The reaction C6H6N* + H2 → aniline + H* at a full inhibitor layer of aniline (bound by aniline → C6H6N* + ½ H2; 5.4 per nm²) on bare Cu(111) slab (1.48 nm² cell, gas at 10 Pa) was studied in transition-state theory on r2SCAN+rVV10 (remark: this method missed its lab check on layers' densities and losses), where its E<sub>a</sub>,des of the gaseous product at 250 °C (Arrhenius) equals 0.84 eV, its log10 of the pre-exponential factor for product desorption in s⁻¹ at 250 °C equals 18.5 and its 250 °C desorption rate constant of the gaseous product, as log10(k/s⁻¹) equals 10.4.
The reaction [C4H11O3P]* + Ru(tmm)(CO)3 → [C4H11O3P]Ru(tmm)(CO)2* + CO (Ru(tmm)(CO)3 = tricarbonyl(trimethylenemethane)ruthenium) at a full inhibitor layer of butylphosphonic acid (bound by BuPO3H2 + OH* → PC4H10O3* + H2O; 4.5 per nm²) on hydroxylated m-ZrO<sub>2</sub>(-111) slab carrying 4.5 bridging OH per nm² (1.33 nm² cell, gas at 10 Pa) was studied in transition-state theory on r2SCAN+rVV10 (remark: not checked against measurements; the reference layer relaxed to a lower form; the separated products may be too high; with estimated vibrations), where its E<sub>a</sub>,des of the gaseous product at 250 °C (Arrhenius) equals 0.45 eV, its log10 of the pre-exponential factor for product desorption in s⁻¹ at 250 °C equals 12.1 and its 250 °C desorption rate constant of the gaseous product, as log10(k/s⁻¹) equals 7.7.
Within transition-state theory on optB88-vdW//r2SCAN+rVV10, the reaction C3H10NSi* + H2 → C3H11NSi + H* at a full inhibitor layer of hexamethyldisilazane (bound by SiMe3(NHSiMe3) → SiC3H10N* + SiC3H9*; 1.3 per nm²) on bare Mo(110) slab (1.54 nm² cell, gas at 10 Pa) (remark: r2SCAN+rVV10 missed its lab check on layers' densities and losses) is found to have an E<sub>a</sub>,des of the gaseous product at 250 °C (Arrhenius) of 1.23 eV and a 250 °C desorption rate constant of the gaseous product, as log10(k/s⁻¹) of 6.2.
Within transition-state theory on optB88-vdW//r2SCAN+rVV10, the reaction O-H* + HfCl4 → O-HfCl3* + HCl on amorphous Ta2O5 with 4.7 OH per nm² (1.27 nm² cell, gas at 10 Pa) (remark: not checked against measurements; one patch of a glass that a learned potential made; other bonds change too; the slab has a lower form; with estimated vibrations) is found to have an E<sub>a</sub>,des of the gaseous product at 250 °C (Arrhenius) of 0.32 eV and a 250 °C desorption rate constant of the gaseous product, as log10(k/s⁻¹) of 12.4.
The reaction N-H* + TiBr4 → N-TiBr3* + HBr on a-Si<sub>3</sub>N<sub>4</sub> with 4.3 NH<sub>2</sub>/nm² and 4.3 NH/nm² (1.16 nm² cell, gas at 10 Pa) was studied in transition-state theory on rev-vdW-DF2//r2SCAN+rVV10 (remark: not checked against measurements; its edge-sharing tetrahedra may be unusually reactive; one patch of a glass that a learned potential made; the adsorbed by-product has given its proton to another atom; the slab has a lower form), where its E<sub>a</sub>,des of the gaseous product at 250 °C (Arrhenius) equals 0.51 eV and its 250 °C desorption rate constant of the gaseous product, as log10(k/s⁻¹) equals 11.3.
Within transition-state theory on rev-vdW-DF2//r2SCAN+rVV10, the reaction [C4H12NSi]H* + Hf(NMe2)4 → [C4H12NSi]Hf(NMe2)3* + HNMe2 (Hf(NMe2)4 = tetrakis(dimethylamido)hafnium) at a full inhibitor layer of bis(dimethylamino)dimethylsilane (bound by SiMe2(NMe2)2 + 2 H* → SiC4H13N* + C2H7N; 2.0 per nm²) on a-WO<sub>3</sub> surface (4.1 OH nm⁻²) representing the native oxide of tungsten (1.46 nm² cell, gas at 10 Pa) (remark: not checked against measurements; one patch of a glass that a learned potential made; other bonds change too; the reference layer relaxed to a lower form; with estimated vibrations) is found to have an E<sub>a</sub>,des of the gaseous product at 250 °C (Arrhenius) of 0.62 eV and a 250 °C desorption rate constant of the gaseous product, as log10(k/s⁻¹) of 11.2.
Within transition-state theory on optB88-vdW//r2SCAN+rVV10, the reaction OH* + OctPO3H2 → C8H18O3P* + H2O (OctPO3H2 = octylphosphonic acid) on methylated amorphous SiO2 (a model of SiOCH), with 2.8 Si-CH3 and 1.4 OH per nm² (2.90 nm² cell, gas at 10 Pa) (remark: not checked against measurements; one patch of a glass that a learned potential made; the slab may have a lower form) is found to have an E<sub>a</sub>,des of the gaseous product at 250 °C (Arrhenius) of 0.41 eV and a 250 °C desorption rate constant of the gaseous product, as log10(k/s⁻¹) of 11.1.
Within transition-state theory on HSE06-D3(BJ)//r2SCAN+rVV10, the reaction [C4H11O3P]* + Ru(tmm)(CO)3 → [C4H11O3P]Ru(tmm)(CO)2* + CO (Ru(tmm)(CO)3 = tricarbonyl(trimethylenemethane)ruthenium) at a full inhibitor layer of butylphosphonic acid (bound by BuPO3H2 + OH* → PC4H10O3* + H2O; 3.4 per nm²) on amorphous TiO<sub>2</sub> with 4.1 OH/nm² (1.46 nm² cell, gas at 10 Pa) (remark: not checked against measurements; one patch of a glass that a learned potential made; the separated products may be too high; with estimated vibrations) is found to have an E<sub>a</sub>,des of the gaseous product at 250 °C (Arrhenius) of 0.20 eV and a 250 °C desorption rate constant of the gaseous product, as log10(k/s⁻¹) of 12.4.
Within transition-state theory on optB88-vdW//r2SCAN+rVV10, the reaction C6H5S* + H2 → PhSH + H* at a full inhibitor layer of benzenethiol (bound by PhSH + OH* → C6H5S* + H2O; 2.7 per nm²) on amorphous Al<sub>2</sub>O<sub>3</sub> with 7.2 OH/nm² (1.11 nm² cell, gas at 10 Pa) (remark: r2SCAN+rVV10 missed its lab check on layers' densities and losses; one patch of a glass that a learned potential made; the reference surface relaxed to a lower form; the slab has a lower form) is found to have an E<sub>a</sub>,des of the gaseous product at 250 °C (Arrhenius) of 1.01 eV and a 250 °C desorption rate constant of the gaseous product, as log10(k/s⁻¹) of 8.2.
Within transition-state theory on r2SCAN+rVV10, the reaction O-H* + TiCl4 → O-TiCl3* + HCl on amorphous HfO<sub>2</sub> with 6.7 OH/nm² (1.19 nm² cell, gas at 10 Pa) (remark: not checked against measurements; one patch of a glass that a learned potential made) is found to have an E<sub>a</sub>,des of the gaseous product at 250 °C (Arrhenius) of 0.20 eV, a log10 of the pre-exponential factor for product desorption in s⁻¹ at 250 °C of 14.6 and a 250 °C desorption rate constant of the gaseous product, as log10(k/s⁻¹) of 12.6.
The reaction N-H* + MoF6 → N-MoF5* + HF on NH<sub>2</sub>/NH<sub>3</sub>-terminated AlN(0001), with NH<sub>2</sub> on 3/4 and NH<sub>3</sub> on 1/4 of the topmost Al atoms (1.00 nm² cell, gas at 10 Pa) was studied in transition-state theory on r2SCAN+rVV10 (remark: not checked against measurements; other bonds change too; the polar slab has an unscreened field), where its E<sub>a</sub>,des of the gaseous product at 250 °C (Arrhenius) equals 0.57 eV, its log10 of the pre-exponential factor for product desorption in s⁻¹ at 250 °C equals 15.0 and its 250 °C desorption rate constant of the gaseous product, as log10(k/s⁻¹) equals 9.6.
Within transition-state theory on r2SCAN+rVV10, the reaction C5H7O2* + H2O → Hacac + OH* at a full inhibitor layer of acetylacetone (enol) (bound by Hacac + OH* → C5H7O2* + H2O; 2.8 per nm²) on Cu<sub>2</sub>O(100) with a bridging OH density of 5.6 nm⁻², as a model of the native oxide on Cu (1.43 nm² cell, gas at 10 Pa) (remark: this method missed its lab check on layers' densities and losses) is found to have an E<sub>a</sub>,des of the gaseous product at 250 °C (Arrhenius) of 0.64 eV, a log10 of the pre-exponential factor for product desorption in s⁻¹ at 250 °C of 17.2 and a 250 °C desorption rate constant of the gaseous product, as log10(k/s⁻¹) of 11.0.